Compound	Symmetry	Method	Remark	GeTe–SnTe mixing energy (P3m1 endmembers as reference) [meV atom⁻¹]
SnGe3Te4	P3m1	HSE06	doubtful: it includes the strain energy of another functional's geometry	6.133